Computed values

Task: estimate the unimolecular rate theory on ωB97M-V//PBE0-D3(BJ) result for gaseous Co(Me-amd)2 (10 Pa in 100 Pa of N2, Me-amd: N,N'-dimethylacetamidinate) (remark: this method missed its lab check on main-group rates; a ground state's spin is unsure).
Answer: common logarithm of the upper bound to the total one-step unimolecular thermal decomposition rate in s⁻¹ at 100 °C -16.2, common logarithm of the upper bound to the total one-step unimolecular thermal decomposition rate in s⁻¹ at 200 °C -8.4, common logarithm of the upper bound to the total one-step unimolecular thermal decomposition rate in s⁻¹ at 300 °C -3.3 and common logarithm of the upper bound to the total one-step unimolecular thermal decomposition rate in s⁻¹ at 400 °C 0.2